Calculations on gaseous As(tBu)Cl2 (name: (tert-butyl)dichloroarsine) with ωB97M-V//ωB97X-D3(BJ) yield an arsenic 4p content of the orbital vacated by vertical electron removal of 36 %, a chlorine 3p content of the orbital vacated by vertical electron removal of 25 %, a carbon 2p content of the orbital vacated by vertical electron removal of 24 %, an arsenic 4s content of the orbital vacated by vertical electron removal of 7 %, a hydrogen 1s content of the orbital vacated by vertical electron removal of 6 % and an RMS radius of the orbital vacated by vertical ionization of 2.1 Å.
Calculations on gaseous As(vinyl) (name: vinylarsenic) with ωB97M-V//ωB97X-D3(BJ) yield an arsenic 4p content of the orbital vacated by vertical electron removal of 76 %, a carbon 2p content of the orbital vacated by vertical electron removal of 23 % and an RMS radius of the orbital vacated by vertical ionization of 1.9 Å.